Q: What does r²SCAN give for LaTi2Zn [#99]?
A: The density of states within about 0.2 eV of the Fermi level is 1.050 states/eV per atom, the mean Fermi velocity is 3.065 10⁵ m/s, the Drude plasma energy (mean over directions) is 4.095 eV, the Drude plasma energy (in the basal plane) is 4.486 eV, the Drude plasma energy (along c) is 3.172 eV and the resistivity times mean free path, ρλ (mean over directions) is 10.65 10⁻¹⁶ Ω m².